Computed values

orthorhombic Nb2CuAl [No. 47], +1% biaxial strain in the (001) plane, other dimensions held; PET-OMat-S (machine-learned potential); energy relative to the unstrained cell: 3.348 meV/atom; mean in-plane stress, positive in tension: 3.157 GPa